| compound | system | method | remark | quadrupole coupling C_Q of ¹¹⁵In [MHz] | field-gradient asymmetry η |
|---|---|---|---|---|---|
| amorphous form of InGaZnO4 | In atom (bonded to 5 O; 2.69 Å from the defect) at interstitial H (charge +1; as a hydroxyl; nearest metals In at 2.5 Å, In at 2.7 Å, In at 2.7 Å, Ga at 2.7 Å and Ga at 2.8 Å) | r2SCAN | such values missed their lab check, which had only other elements; a learned potential made the glass | 163 | 0.47 |